Calculated properties

When TiNbC2 [R3m] is calculated with HSE06, the energy of formation is -0.64 eV/atom. When tetragonal YLuO$_2$H$_2$ [No. 115] is calculated with MS1, the energy of formation is -2.40 eV/atom. When stannite BeCu$_2$SnSe$_4$ [No. 121] is calculated with PBEsol, the energy of formation is -0.38 eV/atom. We ran r2SCAN on tetragonal ordered In$_{0.8}$Ga$_{0.2}$P [No. 82] and found that its energy of formation is -0.40 eV/atom. We ran HSE06 on rhombohedral RhPt [No. 166] (remark: doubtful: it includes the strain energy of another functional's geometry) and found that its energy of formation is 0.00 eV/atom. We ran BEEF-vdW on TaRu2Cu [Fm-3m] and found that its energy of formation is -0.10 eV/atom. We ran r2SCAN+rVV10 on Ir4NbV3 [I4/mmm] and found that its energy of formation is -0.53 eV/atom. When hexagonal Ti$_4$C$_2$GeZn [No. 187] is calculated with HSE06 (remark: doubtful: it includes the strain energy of another functional's geometry), the energy of formation is -0.80 eV/atom. When Hg5S4Se [I4/mmm] is calculated with AM05, the energy of formation is 0.01 eV/atom. We ran r2SCAN on tetragonal AgScZr$_2$ [No. 99] and found that its energy of formation is -0.09 eV/atom. We ran HSE06 on trigonal YLuZr [No. 156] and found that its energy of formation is 0.13 eV/atom. When monoclinic barium antimonate (BaSb$_2$O$_6$) [No. 12] is calculated with MACE-MPA-0+D3(BJ) (machine-learned potential), the energy of formation is -2.01 eV/atom. We ran PBEsol on orthorhombic Sb$_3$GaN$_2$As$_2$ [No. 38] and found that its energy of formation is 0.32 eV/atom. We ran PET-OMAD-S (machine-learned potential) on tetragonal Sc$_6$ZnGeN$_8$ [No. 111] and found that its energy of formation is -1.32 eV/atom. When Zr2InN [R-3m] is calculated with HSE06, the energy of formation is -1.16 eV/atom. When tetragonal Si$_4$CGe$_3$ [No. 115] is calculated with MS2 (remark: doubtful: it includes the strain energy of another functional's geometry), the energy of formation is 0.26 eV/atom. When InScB2As4 [I-42m] is calculated with HSE06 (remark: doubtful: it includes the strain energy of another functional's geometry), the energy of formation is -0.11 eV/atom. When ZnRuGa [Cmcm] is calculated with r2SCAN-L, the energy of formation is -0.15 eV/atom. We ran PBEsol on W2TaMo3 [P4mm] and found that its energy of formation is -0.08 eV/atom. We ran r2SCAN on Mg3CdO4 [P-43m] and found that its energy of formation is -2.45 eV/atom. We ran WC on trigonal V$_2$Ru [No. 164] and found that its energy of formation is -0.30 eV/atom. We ran PBEsol on orthorhombic Ru$_3$RhAu$_4$ [No. 21] and found that its energy of formation is 0.35 eV/atom. We ran HSE06 on rhombohedral LuInC3N6 [R3] and found that its energy of formation is -0.33 eV/atom. We ran PBEsol on orthorhombic MgCdSSe [No. 26] and found that its energy of formation is -0.96 eV/atom.